At the HSEsol level, monoclinic KNaAl₂S₄ (C2) shows a calculated band gap E_g of 4.33 eV. According to r2SCAN+U, cubic V₂BO₄ (Fd-3m) has a formation energy per atom of -2.42 eV per atom.